Computed values

We ran HSE06@PBE on a sheet of platinum(IV) selenide (PtSe$_2$) (+1% uniaxial strain in its plane, at right angles to a shortest lattice vector) and found that its ionization potential is 6.05 eV.
When rhombohedral NaNCO [R3m, rhombohedral] (+0.8% uniaxial strain along [0001]) is calculated with DFT (PBE), the static permittivity is 4.7.
When Ga-jadeite (GaNaSi$_2$O$_6$) (+1.5% uniaxial strain along [010]) is calculated with DFT (PBE), the energy relative to the unstrained cell is 1.010 meV/atom and the uniaxial stress, positive in tension is 2.197 GPa.
We ran optB88-vdW on hexagonal In$_2$NP [P$\bar{6}$m2, hexagonal] and found that its mean Fermi velocity is 2.229 10⁵ m/s.